Computed values

| Crystal | Symmetry | System | Functional | Remark | Result |
|---|---|---|---|---|---|
| dehydrated a-SiO$_2$ (1.4 free OH nm⁻², strained and exposed Si) | - | reaction O-H* + AsH3 → O-AsH2* + H2, 1.45 nm² cell | HSE06-D3(BJ)//r2SCAN+rVV10 | r2SCAN+rVV10 missed its lab check on barriers; one patch of a glass that a learned potential made; the slab has a lower form | activation barrier from the adsorbed state 2.66 eV; saddle-point energy relative to the isolated reactants 2.16 eV |
| SiC | P6$_3$mc | substitutional P on the Si site at the (4,1) stacking fault on the (0001) plane, 4H polytype, Zhdanov numbers counted towards the Si face, charge +1, relative to its cubic site in the bulk on the polar fault's lower-energy side | HSE06 on r2SCAN geometries (VASP) | not checked against measurements; uncertain by about 0.005 eV from the potential step across the fault | segregation energy in a cubic-stacked layer 0.3 Å from the fault centre towards the cation face 0.103 eV; site energy at 2.2 Å from the fault center toward the anion face (cubic stacking) 0.035 eV; site energy at 4.7 Å from the fault center toward the anion face (cubic stacking) -0.004 eV |
| Al$_2$BaSi$_2$ | Cmcm | r2SCAN structure, axes a < c < b | r2SCAN+SOC | - | ballistic conductance per unit area across the (111) plane 0.145 ×10¹⁵ S/m² |
| pair of neutral Ti and Lu atoms in vacuum | - | lowest electronic state found, spin-unrestricted | scalar-relativistic r2SCAN | - | net number of unpaired spins at a separation of 2.2 Å 5 |
| bare Ru(0001) slab | - | reaction Ti(NMe2)4 → Ti(NMe2)3* + NMe2* (Ti(NMe2)4 = tetrakis(dimethylamido)titanium) at a full inhibitor layer of butanethiol (bound by BuSH → C4H9S* + ½ H2; 5.7 per nm²), less one molecule per cell,, 1.57 nm² cell | optB88-vdW//r2SCAN+rVV10 | not checked against measurements; from a constrained structure, not a true saddle | saddle-point energy relative to the isolated reactants 4.14 eV; activation barrier from the adsorbed state 5.01 eV; transition-state energy difference between the inhibited and uninhibited surfaces (inhibited − uninhibited, each at its best site) 6.43 eV |
| bare amorphous InGaZnO4 | - | reaction H2O → OH* + H* (dissociative adsorption), 1.16 nm² cell | RPBE//r2SCAN+rVV10 | not checked against measurements; one patch of a glass that a learned potential made | ΔE$_{ads}$ of the pre-reaction complex (negative when bound) -0.87 eV; relative energy of the product (non-interacting reactants taken as zero) -0.89 eV; reaction energy (from the separated reactants to the product, at the best site found) -1.07 eV |
| free-standing rock-salt (Fm-3m) MgO(110) slab with 10 cation layers | - | 2×2 cell, with 2 HCl taken up on each face per 50 Å² cell | r2SCAN on r2SCAN+rVV10 geometries | not checked against measurements; sensitive to the arrangement of H | unsigned vacuum potential jump ΔV$_{vac}$ between opposite faces 0.00 eV |
| Mo(110), with half a layer of O in threefold hollows (2×1) | - | C atom (bonded to O and Ru, and to 3 Mo of the surface) of intact adsorbed tricarbonyl(1,3-cyclohexadiene)ruthenium, coverage 0.89 per nm² | r2SCAN+rVV10 | at best metastable, as a reacted form is lower | internuclear distance of the carbon-oxygen bond 1.32 Å; internuclear distance of the carbon-ruthenium bond 1.96 Å; shortest adsorbate–surface C–Mo distance 2.24 Å; C-Mo bond length to surface (max) 2.34 Å; height h above the top non-H atom of the adsorbate-free slab 0.4 Å |